La4As3 (I-43d): theory against experiment

Band gap
- calculated, vdW-DF-cx: 0.00 eV
- calculated, PBEsol: 0.00 eV
- calculated, r²SCAN: 0.00 eV
- calculated, r2SCAN+rVV10: 0.00 eV
- lab: 0 eV (anti-Th3P4 type, a metal, no gap)

Superconducting temperature
- calculated, r2SCAN, by Allen and Dynes formula: 5.9 K
- calculated, anisotropic Eliashberg theory in PBEsol: 4.2 K
- calculated, r2SCAN, by McMillan's formula: 5.7 K
- calculated, isotropic Eliashberg theory in r2SCAN: 5.4 K
- calculated, isotropic Eliashberg theory in PBEsol: 4.3 K
- calculated, r²SCAN: 5.5 K
- calculated, anisotropic Eliashberg theory in r2SCAN: 5.5 K
- lab: 0.65 K (anti-Th3P4 type)